First-principles data

r2SCAN+rVV10 run on HfZr2CN2 (space group Immm), (001) surface, 14.7 Å film finished: electronic density of states near the Fermi level (within about 0.2 eV) = 0.336 states/eV per atom